[DFT (PBE)] Ge5Sn3 in P3m1, -3% biaxial strain in the (11-20) plane, other dimensions held: electronic density of states near the Fermi level (within about 0.2 eV) = 0.072 states/eV per atom, strain-induced change in total energy = 21.42 meV/atom, ⟨σ∥⟩ (tension positive) = -4.152 GPa
[DFT (PBE)] WHfCs2Cl6 in #164: hole conductivity effective mass (directional harmonic mean) = 1.227 m₀
[DFT (PBEsol)] Sb2RuAlO6 in #12: D_calc = 6.668 g/cm^3, mean nearest-neighbour distance = 1.939 Å, lattice constant a = 5.794 Å, cell length b = 5.311 Å, unit-cell parameter c = 7.577 Å, angle between the a and c axes of the conventional cell = 92.75 deg
[r2SCAN meta-GGA] TiVC2 in P4/mmm: formation energy from the elements = -0.78 eV per atom
[optB88-vdW] R8 Sn in #148, pressurized to 2.5 GPa: electronic density of states near the Fermi level (within about 0.2 eV) = 0.197 states/eV per atom
[DFT (PBEsol)] NiPt2Fe in #123, under biaxial strain of +3% in the (110) plane, other dimensions fixed: spin polarisation near the Fermi level = -53.27 %, highest spin moment of any atom = 3.280 Bohr magnetons, strain-induced change in total energy = 36.11 meV/atom, ⟨σ∥⟩ (tension positive) = 14.48 GPa
[DFT-LDA] InS in #194, starting model isostructural with NiAs (remark: doubtful: it includes the strain energy of another functional's geometry): E − E(P63/mmc) = 109.0 meV/atom
[DFT (PBE)] PbCaSn2O6 in I-42m: average volume per atom = 13.5 Å³ per atom
[DFT (PBE)] PbSi3C2Ge2 in P3m1: electronic density of states near the Fermi level (within about 0.2 eV) = 0.175 states/eV per atom
[r²SCAN+D3(BJ)] WTaS2Te2 in #8, +2% axial strain in the [010] direction: lattice constant a = 13.00 Å, cell length b = 3.502 Å, unit-cell parameter c = 5.934 Å, D_calc = 8.499 g/cm^3, mean nearest-neighbour distance = 2.532 Å, shortest W–neighbor distance in the first coordination shell = 2.419 Å
[DFT (PBEsol)] Mo3SSe5, sheet (remark: doubtful): electron affinity (EA) = 4.69 eV
[PET-OMat-S (machine-learned potential)] MoS2, sheet, both in-plane lattice constants changed by +3.6%: strain-induced change in total energy = 35.19 meV/atom, average in-plane stress σ2D (+ tensile, − compressive) = 5.083 N/m